Computed values

a-SiO (atomic ratio Si:O = 93:7, 2.376 g/cc) was studied in r²SCAN+rVV10 (remark: a learned potential made the glass), where its amorphous limit of thermal conductivity (Cahill–Pohl) at room temperature equals 1.1 W m-1 K-1, its Cahill-Pohl lower limit to the thermal conductivity at high T equals 1.3 W m-1 K-1, its longitudinal speed of sound equals 7.62 km s⁻¹ and its transverse sound speed cT equals 4.39 km s⁻¹.